[HSE06-D3(BJ)//r2SCAN+rVV10] clean AlN(101̄0) surface, neutral Ga atom on Al's site, surface cell area 1.23 nm² (remark: r2SCAN+rVV10 missed its lab check): energy change on moving the atom from the sixth layer to the top layer = -0.36 eV, segregation energy from the 6th to the 2nd atomic layer, negative if favorable = 0.08 eV, segregation energy from the 6th to the 3rd atomic layer, negative if favorable = -0.03 eV, ΔE_seg (L6 → L4), <0 favourable = -0.01 eV
[HSE06-D3(BJ)//r2SCAN+rVV10] clean GaN(101̄0) surface, neutral Sc atom on Ga's site, surface cell area 1.32 nm² (remark: r2SCAN+rVV10 missed its lab check): energy change on moving the atom from the sixth layer to the top layer = -0.43 eV, segregation energy from the 6th to the 2nd atomic layer, negative if favorable = -0.12 eV, segregation energy from the 6th to the 3rd atomic layer, negative if favorable = -0.04 eV, ΔE_seg (L6 → L4), <0 favourable = 0.01 eV
[r2SCAN+rVV10] clean InN(10-10), neutral Si atom on In's site, 1.61 nm² cell (remark: this method missed its lab check): energy change on moving the atom from the sixth layer to the top layer = -0.11 eV, segregation energy from the 6th to the 2nd atomic layer, negative if favorable = -0.94 eV, segregation energy from the 6th to the 3rd atomic layer, negative if favorable = 0.01 eV, ΔE_seg (L6 → L4), <0 favourable = -0.17 eV
[HSE06-D3(BJ)//r2SCAN+rVV10] clean GaN(101̄0) surface, neutral Si atom on Ga's site, surface cell area 1.32 nm² (remark: r2SCAN+rVV10 missed its lab check; the reference has a trapped carrier, so it depends on that one's depth): energy change on moving the atom from the sixth layer to the top layer = -0.28 eV, segregation energy from the 6th to the 2nd atomic layer, negative if favorable = -1.24 eV, segregation energy from the 6th to the 3rd atomic layer, negative if favorable = -0.27 eV, ΔE_seg (L6 → L4), <0 favourable = -0.37 eV
[rev-vdW-DF2//r2SCAN+rVV10] mixed-dimer (2×4) reconstruction of clean InP(001), neutral Ga atom on In's site, surface cell area 2.77 nm² (remark: r2SCAN+rVV10 missed its lab check): energy change on moving the atom from the sixth layer to the top layer = 0.33 eV, segregation energy from the sixth atomic layer to the second atomic layer (a fourfold site next to one cation) (negative if favourable) = 0.14 eV, segregation energy from the sixth atomic layer to the second atomic layer (a fourfold site next to two cations) (negative if favourable) = 0.24 eV, segregation energy from the sixth atomic layer to the second atomic layer (a threefold site next to one cation) (negative if favourable) = 0.18 eV, ΔE_seg (L6 → L4), <0 favourable = -0.05 eV
[HSE06-D3(BJ)//r2SCAN+rVV10] clean AlN(10-10), neutral Mg atom on Al's site, 1.23 nm² cell (remark: r2SCAN+rVV10 missed its lab check; a carrier lies partly on the slab's underside; may include the trapping of the dopant's carrier): energy change on moving the atom from the sixth layer to the top layer = -2.18 eV, segregation energy from the 6th to the 2nd atomic layer, negative if favorable = -0.45 eV, segregation energy from the 6th to the 3rd atomic layer, negative if favorable = -0.89 eV, ΔE_seg (L6 → L4), <0 favourable = -0.61 eV
[HSE06-D3(BJ)//r2SCAN+rVV10] chlorine-passivated silicon (110) surface, neutral Ga atom on Si's site, surface cell area 1.25 nm² (remark: r2SCAN+rVV10 missed its lab check; includes the strain of a crowded layer): energy change on moving the atom from the sixth layer to the top layer = 0.07 eV, ΔE_seg (L6 → L4), <0 favourable = 0.00 eV, segregation energy from the sixth atomic layer to the top atomic layer, with that site's Cl gone to the gas as ½ Cl2 (negative if favourable) = 0.88 eV
[HSE06-D3(BJ)//r2SCAN+rVV10] clean AlN(101̄0) surface, neutral Be atom on Al's site, surface cell area 1.23 nm² (remark: r2SCAN+rVV10 missed its lab check; a carrier lies partly on the slab's underside; may include the trapping of the dopant's carrier): energy change on moving the atom from the sixth layer to the top layer = -2.66 eV, segregation energy from the 6th to the 3rd atomic layer, negative if favorable = -1.03 eV
[rev-vdW-DF2//r2SCAN+rVV10] clean AlN(101̄0) surface, neutral Si atom on Al's site, surface cell area 1.23 nm² (remark: r2SCAN+rVV10 missed its lab check): energy change on moving the atom from the sixth layer to the top layer = -0.88 eV, segregation energy from the 6th to the 2nd atomic layer, negative if favorable = -1.18 eV, segregation energy from the 6th to the 3rd atomic layer, negative if favorable = -0.38 eV, ΔE_seg (L6 → L4), <0 favourable = -0.39 eV
[rev-vdW-DF2//r2SCAN+rVV10] clean GaN(101̄0) surface, neutral Sn atom on Ga's site, surface cell area 1.32 nm² (remark: r2SCAN+rVV10 missed its lab check; the reference has a trapped carrier, so it depends on that one's depth): energy change on moving the atom from the sixth layer to the top layer = -1.75 eV, segregation energy from the 6th to the 2nd atomic layer, negative if favorable = -0.74 eV, segregation energy from the 6th to the 3rd atomic layer, negative if favorable = -0.30 eV, ΔE_seg (L6 → L4), <0 favourable = -0.25 eV
[r2SCAN+rVV10] clean GaN(101̄0) with its in-plane lattice constants changed by +3.0%, neutral In atom on Ga's site, surface cell area 1.40 nm² (remark: this method missed its lab check): energy change on moving the atom from the sixth layer to the top layer = -0.16 eV, segregation energy from the 6th to the 2nd atomic layer, negative if favorable = 0.00 eV, segregation energy from the 6th to the 3rd atomic layer, negative if favorable = -0.15 eV, ΔE_seg (L6 → L4), <0 favourable = -0.01 eV
[HSE06-D3(BJ)//r2SCAN+rVV10] hydrogen-passivated silicon (110) surface, neutral As atom on Si's site, surface cell area 1.25 nm² (remark: r2SCAN+rVV10 missed its lab check; its electronic state is in doubt): energy change on moving the atom from the sixth layer to the top layer = 0.43 eV, segregation energy from the 6th to the 2nd atomic layer, negative if favorable = 0.12 eV, segregation energy from the 6th to the 3rd atomic layer, negative if favorable = 0.04 eV, ΔE_seg (L6 → L4), <0 favourable = 0.00 eV, segregation energy from the sixth atomic layer to the top atomic layer, with that site's H gone to the gas as ½ H2 (negative if favourable) = -0.96 eV
[r2SCAN+rVV10] chlorine-passivated silicon (110) surface, neutral C atom on Si's site, surface cell area 1.25 nm² (remark: this method missed its lab check; includes the strain of a crowded layer): energy change on moving the atom from the sixth layer to the top layer = -0.14 eV, segregation energy from the 6th to the 2nd atomic layer, negative if favorable = -0.74 eV, segregation energy from the 6th to the 3rd atomic layer, negative if favorable = -0.22 eV, ΔE_seg (L6 → L4), <0 favourable = -0.09 eV
[rev-vdW-DF2//r2SCAN+rVV10] clean GaN(101̄0) surface, neutral Ge atom on Ga's site, surface cell area 1.32 nm² (remark: r2SCAN+rVV10 missed its lab check; the reference has a trapped carrier, so it depends on that one's depth): energy change on moving the atom from the sixth layer to the top layer = -0.99 eV, segregation energy from the 6th to the 2nd atomic layer, negative if favorable = -0.86 eV, segregation energy from the 6th to the 3rd atomic layer, negative if favorable = -0.20 eV, ΔE_seg (L6 → L4), <0 favourable = -0.29 eV
[ωB97M-V//r2SCAN+rVV10] clean GaAs(110) surface, neutral Al atom on Ga's site, surface cell area 1.35 nm² (remark: r2SCAN+rVV10 missed its lab check): energy change on moving the atom from the sixth layer to the top layer = 0.22 eV, segregation energy from the 6th to the 2nd atomic layer, negative if favorable = -0.03 eV, segregation energy from the 6th to the 3rd atomic layer, negative if favorable = 0.01 eV, ΔE_seg (L6 → L4), <0 favourable = 0.00 eV
[r2SCAN+rVV10] clean GaAs(110) surface, neutral Zn atom on Ga's site, surface cell area 1.35 nm² (remark: this method missed its lab check): energy change on moving the atom from the sixth layer to the top layer = -0.11 eV, segregation energy from the 6th to the 2nd atomic layer, negative if favorable = 0.01 eV, segregation energy from the 6th to the 3rd atomic layer, negative if favorable = -0.02 eV, ΔE_seg (L6 → L4), <0 favourable = -0.01 eV
[HSE06-D3(BJ)//r2SCAN+rVV10] hydrogen-passivated silicon (110) surface, neutral N atom on Si's site, surface cell area 1.25 nm² (remark: r2SCAN+rVV10 missed its lab check; includes a rearrangement of the surface; its electronic state is in doubt): energy change on moving the atom from the sixth layer to the top layer = -1.27 eV
[r2SCAN+rVV10] hydrogen-passivated germanium (110) surface, neutral Sb atom on Ge's site, surface cell area 1.36 nm² (remark: this method missed its lab check): energy change on moving the atom from the sixth layer to the top layer = -0.12 eV, segregation energy from the 6th to the 2nd atomic layer, negative if favorable = 0.08 eV, segregation energy from the 6th to the 3rd atomic layer, negative if favorable = 0.02 eV, ΔE_seg (L6 → L4), <0 favourable = 0.00 eV, segregation energy from the sixth atomic layer to the top atomic layer, with that site's H gone to the gas as ½ H2 (negative if favourable) = -1.47 eV